Calculated properties

Formula	Symmetry	Case	Theory	Remark	Relaxed interlayer spacing (layers 1 and 2 from the top) [Å]	Relaxed interlayer spacing (layers 2 and 3 from the top) [Å]	Relaxed interlayer spacing (layers 3 and 4 from the top) [Å]
TaN	Fm-3m	free-standing 1.76 nm thick (100) film, 8 atomic layers	DFT (r2SCAN)	-	2.247	2.258	2.268
orthorhombic TiSi2 (titanium disilicide)	Fddd	freestanding 1.24 nm (111) film, cell setting a shortest and c longest, 20 layers thick, Si termination top and bottom with the cut 0.28 Å above the next Si layer, ordered adsorbed H at 4.4 nm⁻² on the top side only	DFT (r2SCAN)	-	0.369	1.078	0.071
trigonal Pd2Al3	P-3m1	freestanding 1.9 nm (10-10) film, 16-atomic-layer slab with two Al-terminated surfaces	DFT (r2SCAN)	-	1.173	1.214	1.164
Os2Al3	I4/mmm	free-standing 3.09 nm thick (101) film, 51 atomic layers, both faces Al-terminated and cut 0.59 Å above the next Al layer	DFT (r2SCAN)	magnetic here, unlike the bulk, perhaps spuriously	0.311	0.594	0.533